DFT results

4H-SnS2; PBE+D3(BJ); Hill-averaged shear modulus G_H 23.24 GPa; aggregate Young's modulus Y (VRH) 57.15 GPa; single-crystal elastic constant C11 125.4 GPa; single-crystal elastic constant C12 32.72 GPa; single-crystal elastic constant C13 12.33 GPa
Li1 Mg1 Sr4 [I422]; MACE-MPA-0 (machine-learned potential); minimum optical phonon frequency ω_min at the Γ point (imaginary modes negative) 26.68 cm⁻¹